Relaxed structures from a DFT study of Bi on Ge's site at the Lomer edge dislocation in Ge (Fd-3m)

They can include metastable forms and reference structures, such as a clean host or a free molecule. Learned potentials proposed many of the starting structures, and made any amorphous part.

The defect in the dipole's cell (BiGe559, charge -1), relaxed in r2SCAN:
560
Lattice="19.962 -20.1924 -2.0262 19.9653 20.1924 1.9898 0 0 16.0607" pbc="T T T"
Ge 30.663 -4.823 -0.053
Ge 20.048 -18.034 -0.017
Ge 22.154 -16.591 -0.019
Ge 18.168 -16.55 -0.016
Ge 20.489 -12.274 -0.016
Ge 24.505 -12.275 -0.021
Ge 16.584 -12.213 -0.012
Ge 12.656 -12.084 -0.01
Ge 26.576 -10.854 -0.024
Ge 10.642 -10.762 -0.009
Ge 14.661 -10.763 -0.012
Ge 18.559 -10.795 -0.014
Ge 22.502 -10.828 -0.02
Ge 8.652 -6.77 -0.007
Ge 12.648 -6.769 -0.011
Ge 16.526 -6.605 -0.012
Ge 20.401 -6.497 -0.018
Ge 24.419 -6.483 -0.036
Ge 28.571 -6.317 -0.016
Ge 32.694 -6.347 -0.047
Ge 10.649 -5.472 -0.008
Ge 6.788 -5.262 -0.007
Ge 14.513 -5.262 -0.011
Ge 18.364 -5.056 -0.013
Ge 22.343 -5.039 -0.02
Ge 26.385 -4.987 -0.047
Ge 34.834 -4.963 -0.036
Ge 9.406 -1.308 -0.008
Ge 11.899 -1.306 -0.01
Ge 5.643 -0.819 -0.003
Ge 15.66 -0.819 -0.014
Ge 1.612 -0.744 -0.001
Ge 19.675 -0.744 -0.019
Ge 23.684 -0.691 -0.031
Ge 37.502 -0.689 -0.036
Ge 33.403 -0.551 -0.038
Ge 19.69 -19.442 1.992
Ge 22.336 -15.157 1.989
Ge 18.353 -15.133 1.993
Ge 20.393 -13.701 1.99
Ge 24.429 -13.741 1.986
Ge 16.512 -13.585 1.995
Ge 10.646 -9.425 1.999
Ge 14.665 -9.422 1.995
Ge 18.562 -9.399 1.994
Ge 22.503 -9.377 1.989
Ge 26.574 -9.353 1.985
Ge 30.616 -9.345 1.982
Ge 8.633 -8.101 2.001
Ge 12.659 -8.1 1.997
Ge 16.591 -7.977 1.995
Ge 20.495 -7.923 1.992
Ge 24.506 -7.929 1.987
Ge 28.592 -7.84 1.983
Ge 10.652 -4.17 1.999
Ge 6.88 -3.901 2.001
Ge 14.426 -3.899 1.997
Ge 18.173 -3.639 1.993
Ge 22.126 -3.611 1.989
Ge 26.057 -3.613 1.985
Ge 35.027 -3.508 1.975
Ge 30.882 -3.369 1.98
Ge 8.88 -2.596 1.999
Ge 12.423 -2.596 1.998
Ge 5.204 -2.216 2.004
Ge 16.104 -2.215 1.995
Ge 20.041 -2.142 1.991
Ge 24.006 -2.094 1.99
Ge 37.192 -2.111 1.973
Bi 28.275 -1.996 1.984
Ge 33.095 -1.975 1.976
Ge 8.281 1.972 2.003
Ge 13.021 1.972 1.996
Ge 4.109 2.114 2.007
Ge 17.177 2.117 1.99
Ge 21.18 2.164 1.988
Ge 36.059 2.223 1.976
Ge 25.117 2.253 1.985
Ge 28.817 2.609 1.981
Ge 32.366 2.596 1.981
Ge 10.651 3.241 2
Ge 6.308 3.495 2.004
Ge 14.987 3.504 1.995
Ge 19.085 3.615 1.991
Ge 23.046 3.666 1.987
Ge 26.815 3.917 1.983
Ge 34.373 3.9 1.979
Ge 30.597 4.176 1.981
Ge 8.626 7.823 2.002
Ge 12.671 7.824 1.997
Ge 16.748 7.924 1.993
Ge 20.752 7.935 1.988
Ge 24.66 7.987 1.985
Ge 28.593 8.106 1.983
Ge 10.651 9.332 1.998
Ge 14.683 9.344 1.995
Ge 18.745 9.381 1.99
Ge 22.688 9.406 1.986
Ge 26.588 9.429 1.984
Ge 24.742 13.586 1.984
Ge 16.84 13.737 1.99
Ge 20.868 13.702 1.989
Ge 22.906 15.137 1.988
Ge 18.929 15.16 1.991
Ge 20.049 -18.034 4
Ge 22.155 -16.591 3.997
Ge 18.17 -16.548 4.001
Ge 20.489 -12.274 3.999
Ge 24.505 -12.275 3.995
Ge 16.584 -12.212 4.002
Ge 12.657 -12.084 4.004
Ge 26.576 -10.853 3.994
Ge 10.643 -10.761 4.006
Ge 14.661 -10.763 4.003
Ge 18.559 -10.795 4.001
Ge 22.502 -10.828 3.997
Ge 8.652 -6.77 4.008
Ge 12.648 -6.768 4.005
Ge 16.526 -6.605 4.003
Ge 20.401 -6.497 4
Ge 24.419 -6.483 4.009
Ge 28.57 -6.316 3.982
Ge 32.692 -6.343 4.004
Ge 10.649 -5.472 4.006
Ge 6.788 -5.262 4.008
Ge 14.513 -5.261 4.004
Ge 18.365 -5.056 4
Ge 22.344 -5.04 3.999
Ge 26.385 -4.987 4.018
Ge 34.833 -4.961 3.987
Ge 30.661 -4.82 4.015
Ge 9.406 -1.309 4.008
Ge 11.899 -1.306 4.006
Ge 5.644 -0.819 4.013
Ge 15.659 -0.818 4.002
Ge 1.612 -0.744 4.016
Ge 19.673 -0.744 4.001
Ge 23.683 -0.69 4.01
Ge 37.502 -0.689 3.982
Ge 33.404 -0.551 3.992
Ge 7.872 0.557 4.011
Ge 13.433 0.56 4.005
Ge 3.767 0.696 4.015
Ge 17.529 0.708 4
Ge 21.544 0.766 4
Ge 35.625 0.828 3.986
Ge 25.51 0.885 4.021
Ge 29.347 1.341 4.003
Ge 31.845 1.302 3.987
Ge 10.65 4.775 4.008
Ge 6.441 4.957 4.012
Ge 14.851 4.962 4.002
Ge 18.905 5.043 3.998
Ge 22.873 5.078 3.996
Ge 26.734 5.274 3.994
Ge 34.464 5.264 3.986
Ge 30.603 5.48 3.989
Ge 8.6 6.306 4.009
Ge 12.699 6.312 4.006
Ge 16.82 6.461 4.001
Ge 20.84 6.51 3.996
Ge 24.721 6.617 3.993
Ge 28.604 6.776 3.992
Ge 32.602 6.776 3.986
Ge 14.689 10.842 4.004
Ge 18.753 10.829 3.999
Ge 22.695 10.799 3.994
Ge 26.593 10.769 3.992
Ge 24.669 12.216 3.993
Ge 16.753 12.276 4.001
Ge 20.765 12.277 3.997
Ge 12.68 12.356 4.006
Ge 19.133 16.591 4
Ge 23.099 16.554 3.996
Ge 21.227 18.04 3.997
Ge 27.723 -0.434 4.15
Ge 19.685 -19.443 6.007
Ge 22.336 -15.157 6.005
Ge 18.354 -15.132 6.008
Ge 20.393 -13.7 6.006
Ge 24.429 -13.741 6.002
Ge 16.513 -13.584 6.01
Ge 10.647 -9.424 6.014
Ge 14.665 -9.421 6.01
Ge 18.561 -9.4 6.009
Ge 22.499 -9.382 6.009
Ge 26.58 -9.35 6
Ge 30.611 -9.34 5.997
Ge 8.633 -8.101 6.016
Ge 12.66 -8.1 6.012
Ge 16.591 -7.977 6.01
Ge 20.494 -7.925 6.008
Ge 24.503 -7.941 6.013
Ge 28.591 -7.825 5.998
Ge 10.652 -4.171 6.014
Ge 6.877 -3.901 6.016
Ge 14.43 -3.899 6.012
Ge 18.182 -3.641 6.008
Ge 22.153 -3.608 6.006
Ge 26.249 -3.496 6.005
Ge 34.958 -3.495 5.993
Ge 30.617 -3.238 5.993
Ge 8.879 -2.596 6.015
Ge 12.425 -2.597 6.013
Ge 5.198 -2.217 6.02
Ge 16.11 -2.215 6.009
Ge 20.056 -2.15 6.006
Ge 24.057 -2.105 6.011
Ge 37.154 -2.108 5.989
Ge 28.217 -1.968 6.039
Ge 32.987 -1.971 5.995
Ge 8.281 1.973 6.019
Ge 13.021 1.973 6.012
Ge 4.109 2.114 6.023
Ge 17.176 2.119 6.008
Ge 21.177 2.166 6.008
Ge 36.062 2.224 5.993
Ge 25.098 2.258 6.029
Ge 28.825 2.628 6.011
Ge 32.37 2.596 5.995
Ge 10.651 3.241 6.016
Ge 6.308 3.495 6.019
Ge 14.987 3.505 6.011
Ge 19.083 3.617 6.008
Ge 23.038 3.676 6.014
Ge 26.809 3.912 6.002
Ge 34.375 3.902 5.993
Ge 30.609 4.187 6.002
Ge 8.626 7.823 6.017
Ge 12.672 7.824 6.015
Ge 16.749 7.922 6.009
Ge 20.754 7.933 6.004
Ge 24.661 7.987 6.001
Ge 28.594 8.108 5.999
Ge 10.651 9.331 6.017
Ge 14.684 9.343 6.013
Ge 18.746 9.379 6.007
Ge 22.689 9.406 6.002
Ge 26.589 9.43 6
Ge 24.742 13.587 6
Ge 16.838 13.738 6.012
Ge 20.867 13.702 6.006
Ge 22.905 15.137 6.003
Ge 18.928 15.16 6.007
Ge 20.047 -18.035 8.014
Ge 18.167 -16.551 8.014
Ge 22.154 -16.592 8.011
Ge 20.488 -12.275 8.016
Ge 24.506 -12.274 8.01
Ge 16.584 -12.213 8.018
Ge 12.66 -12.079 8.02
Ge 26.578 -10.852 8.008
Ge 10.643 -10.76 8.022
Ge 14.664 -10.759 8.019
Ge 18.558 -10.796 8.017
Ge 22.5 -10.831 8.015
Ge 8.651 -6.77 8.024
Ge 12.648 -6.768 8.02
Ge 16.526 -6.605 8.018
Ge 20.402 -6.496 8.014
Ge 24.431 -6.462 8.01
Ge 28.558 -6.311 8.005
Ge 32.659 -6.312 7.999
Ge 10.649 -5.472 8.022
Ge 6.787 -5.262 8.024
Ge 14.514 -5.261 8.02
Ge 18.366 -5.057 8.016
Ge 22.344 -5.039 8.014
Ge 26.401 -4.961 8.01
Ge 34.816 -4.957 8
Ge 30.608 -4.775 8.003
Ge 9.406 -1.309 8.022
Ge 11.9 -1.307 8.021
Ge 5.641 -0.82 8.028
Ge 15.664 -0.82 8.017
Ge 1.607 -0.745 8.03
Ge 19.686 -0.748 8.014
Ge 23.705 -0.694 8.016
Ge 37.493 -0.69 7.997
Ge 33.385 -0.55 8.002
Ge 27.803 -0.547 8.029
Ge 7.871 0.556 8.026
Ge 13.436 0.559 8.019
Ge 3.764 0.695 8.03
Ge 17.536 0.703 8.012
Ge 21.559 0.76 8.011
Ge 25.572 0.835 8.012
Ge 35.615 0.825 7.998
Ge 29.348 1.314 8.005
Ge 31.843 1.31 8.004
Ge 10.649 4.775 8.024
Ge 6.441 4.957 8.027
Ge 14.851 4.961 8.019
Ge 18.904 5.045 8.015
Ge 22.869 5.083 8.018
Ge 26.734 5.276 8.009
Ge 34.465 5.265 8.001
Ge 30.609 5.487 8.009
Ge 8.6 6.308 8.026
Ge 12.697 6.31 8.023
Ge 16.819 6.463 8.019
Ge 20.837 6.514 8.017
Ge 24.721 6.617 8.01
Ge 28.605 6.777 8.006
Ge 32.607 6.782 8.004
Ge 14.693 10.834 8.026
Ge 18.752 10.83 8.015
Ge 22.695 10.8 8.01
Ge 26.594 10.771 8.007
Ge 24.669 12.216 8.008
Ge 12.688 12.344 8.033
Ge 16.753 12.274 8.018
Ge 20.766 12.276 8.013
Ge 19.107 16.595 8.015
Ge 23.089 16.554 8.011
Ge 21.211 18.04 8.012
Ge 19.685 -19.443 10.021
Ge 22.336 -15.157 10.019
Ge 18.352 -15.134 10.022
Ge 20.391 -13.704 10.02
Ge 24.43 -13.741 10.017
Ge 16.513 -13.585 10.026
Ge 10.647 -9.424 10.029
Ge 14.665 -9.421 10.027
Ge 18.562 -9.4 10.024
Ge 22.504 -9.374 10.02
Ge 26.575 -9.349 10.015
Ge 30.608 -9.336 10.012
Ge 8.633 -8.1 10.031
Ge 12.66 -8.099 10.028
Ge 16.591 -7.977 10.026
Ge 20.494 -7.924 10.022
Ge 24.507 -7.925 10.018
Ge 28.586 -7.827 10.014
Ge 10.652 -4.17 10.029
Ge 6.876 -3.901 10.031
Ge 14.431 -3.898 10.027
Ge 18.186 -3.64 10.023
Ge 22.16 -3.606 10.02
Ge 26.259 -3.5 10.015
Ge 34.95 -3.492 10.007
Ge 30.607 -3.239 10.011
Ge 8.879 -2.596 10.03
Ge 12.425 -2.597 10.029
Ge 5.197 -2.217 10.035
Ge 16.113 -2.216 10.025
Ge 20.062 -2.15 10.022
Ge 24.069 -2.109 10.02
Ge 37.149 -2.11 10.003
Ge 28.23 -1.969 10.015
Ge 32.978 -1.969 10.007
Ge 8.281 1.972 10.034
Ge 13.022 1.971 10.026
Ge 4.108 2.113 10.037
Ge 17.183 2.114 10.021
Ge 21.187 2.161 10.017
Ge 25.13 2.232 10.015
Ge 36.058 2.223 10.006
Ge 28.826 2.609 10.011
Ge 32.372 2.6 10.011
Ge 10.652 3.239 10.031
Ge 6.308 3.494 10.034
Ge 14.989 3.501 10.026
Ge 19.091 3.612 10.02
Ge 23.057 3.656 10.017
Ge 26.819 3.908 10.013
Ge 34.376 3.904 10.009
Ge 30.603 4.179 10.011
Ge 8.626 7.823 10.034
Ge 12.669 7.827 10.029
Ge 16.748 7.922 10.028
Ge 20.748 7.941 10.02
Ge 24.661 7.99 10.016
Ge 28.594 8.109 10.013
Ge 10.648 9.337 10.032
Ge 14.684 9.341 10.033
Ge 18.742 9.384 10.022
Ge 22.687 9.407 10.017
Ge 26.589 9.431 10.015
Ge 24.74 13.587 10.015
Ge 16.828 13.742 10.025
Ge 20.862 13.704 10.02
Ge 22.902 15.137 10.018
Ge 18.92 15.161 10.022
Ge 20.049 -18.034 12.028
Ge 22.155 -16.591 12.026
Ge 18.169 -16.549 12.029
Ge 20.487 -12.276 12.027
Ge 24.506 -12.275 12.024
Ge 16.583 -12.213 12.033
Ge 12.656 -12.085 12.036
Ge 26.578 -10.853 12.022
Ge 10.642 -10.761 12.037
Ge 14.661 -10.763 12.034
Ge 18.558 -10.796 12.032
Ge 22.499 -10.831 12.023
Ge 8.651 -6.77 12.039
Ge 12.648 -6.768 12.035
Ge 16.527 -6.605 12.033
Ge 20.402 -6.497 12.029
Ge 24.43 -6.462 12.025
Ge 28.558 -6.31 12.022
Ge 32.658 -6.31 12.02
Ge 10.649 -5.472 12.037
Ge 6.787 -5.262 12.039
Ge 14.514 -5.261 12.034
Ge 18.366 -5.057 12.031
Ge 22.344 -5.039 12.027
Ge 26.4 -4.961 12.022
Ge 34.816 -4.956 12.013
Ge 30.607 -4.774 12.02
Ge 9.406 -1.309 12.038
Ge 11.899 -1.307 12.037
Ge 5.641 -0.82 12.043
Ge 15.663 -0.819 12.031
Ge 1.607 -0.745 12.045
Ge 19.685 -0.748 12.028
Ge 23.704 -0.693 12.022
Ge 37.493 -0.69 12.01
Ge 33.386 -0.55 12.013
Ge 27.802 -0.548 11.999
Ge 7.871 0.556 12.041
Ge 13.434 0.559 12.034
Ge 3.764 0.695 12.045
Ge 17.535 0.703 12.029
Ge 21.557 0.762 12.026
Ge 25.572 0.835 12.019
Ge 35.616 0.825 12.013
Ge 29.347 1.313 12.017
Ge 31.843 1.31 12.017
Ge 10.65 4.773 12.037
Ge 6.441 4.956 12.042
Ge 14.852 4.962 12.031
Ge 18.907 5.04 12.026
Ge 22.871 5.082 12.016
Ge 26.735 5.275 12.018
Ge 34.465 5.265 12.018
Ge 30.609 5.487 12.014
Ge 8.601 6.304 12.039
Ge 12.698 6.312 12.035
Ge 16.825 6.456 12.03
Ge 20.839 6.512 12.021
Ge 24.722 6.616 12.02
Ge 28.605 6.776 12.02
Ge 32.607 6.781 12.015
Ge 14.681 10.85 12.035
Ge 18.749 10.832 12.03
Ge 22.693 10.801 12.025
Ge 26.593 10.771 12.022
Ge 24.668 12.217 12.023
Ge 16.748 12.278 12.033
Ge 20.763 12.278 12.027
Ge 12.669 12.369 12.037
Ge 19.103 16.595 12.03
Ge 23.088 16.555 12.027
Ge 21.209 18.039 12.027
Ge 19.69 -19.442 14.036
Ge 22.335 -15.158 14.034
Ge 18.353 -15.133 14.038
Ge 20.392 -13.701 14.036
Ge 24.428 -13.742 14.031
Ge 16.512 -13.585 14.041
Ge 10.646 -9.425 14.044
Ge 14.664 -9.422 14.041
Ge 18.561 -9.4 14.039
Ge 22.499 -9.382 14.029
Ge 26.58 -9.351 14.029
Ge 30.612 -9.341 14.025
Ge 8.633 -8.101 14.046
Ge 12.659 -8.1 14.042
Ge 16.59 -7.977 14.04
Ge 20.493 -7.925 14.037
Ge 24.503 -7.941 14.022
Ge 28.592 -7.825 14.029
Ge 10.651 -4.17 14.045
Ge 6.877 -3.901 14.046
Ge 14.43 -3.899 14.042
Ge 18.181 -3.641 14.038
Ge 22.151 -3.608 14.033
Ge 26.248 -3.496 14.026
Ge 34.958 -3.494 14.021
Ge 30.616 -3.238 14.03
Ge 8.879 -2.596 14.045
Ge 12.425 -2.597 14.044
Ge 5.198 -2.217 14.05
Ge 16.11 -2.214 14.04
Ge 20.055 -2.15 14.037
Ge 24.056 -2.104 14.029
Ge 37.154 -2.109 14.018
Ge 28.215 -1.967 13.991
Ge 32.987 -1.97 14.02
Ge 8.281 1.972 14.048
Ge 13.021 1.973 14.042
Ge 17.177 2.119 14.034
Ge 21.178 2.165 14.03
Ge 36.062 2.224 14.019
Ge 25.1 2.257 14.003
Ge 28.825 2.627 14.012
Ge 32.37 2.596 14.026
Ge 10.651 3.24 14.045
Ge 6.308 3.494 14.049
Ge 14.988 3.504 14.039
Ge 19.085 3.616 14.036
Ge 23.039 3.675 14.022
Ge 26.81 3.912 14.024
Ge 34.375 3.901 14.025
Ge 30.609 4.186 14.021
Ge 8.627 7.822 14.045
Ge 12.671 7.826 14.042
Ge 16.751 7.919 14.034
Ge 20.755 7.932 14.032
Ge 24.661 7.987 14.029
Ge 28.594 8.108 14.027
Ge 10.649 9.335 14.044
Ge 14.687 9.338 14.036
Ge 18.747 9.378 14.035
Ge 22.689 9.405 14.031
Ge 26.589 9.429 14.029
Ge 24.74 13.587 14.03
Ge 16.827 13.743 14.04
Ge 20.862 13.704 14.036
Ge 22.901 15.137 14.033
Ge 18.92 15.161 14.037
Ge 4.109 2.113 14.052
Ge 27.723 -0.434 15.878
Ge 13.434 0.56 16.049
Ge 17.53 0.707 16.041
Ge 21.546 0.765 16.039
Ge 35.624 0.827 16.026
Ge 25.512 0.883 16.012
Ge 29.347 1.342 16.02
Ge 31.845 1.302 16.034
Ge 14.851 4.961 16.047
Ge 18.904 5.045 16.043
Ge 22.873 5.078 16.037
Ge 26.734 5.274 16.033
Ge 34.464 5.264 16.033
Ge 30.603 5.48 16.034
Ge 12.697 6.31 16.05
Ge 16.819 6.463 16.046
Ge 20.84 6.51 16.042
Ge 24.721 6.617 16.037
Ge 28.604 6.776 16.035
Ge 32.602 6.776 16.033
Ge 14.694 10.832 16.041
Ge 18.754 10.828 16.042
Ge 22.696 10.799 16.039
Ge 26.594 10.769 16.037
Ge 24.669 12.216 16.038
Ge 12.689 12.342 16.037
Ge 16.754 12.272 16.043
Ge 20.766 12.275 16.041
Ge 19.107 16.595 16.045
Ge 23.089 16.554 16.041
Ge 21.211 18.04 16.042
Ge 7.872 0.557 16.056
Ge 3.767 0.696 16.06
Ge 10.649 4.775 16.052
Ge 6.441 4.957 16.057
Ge 8.599 6.307 16.055
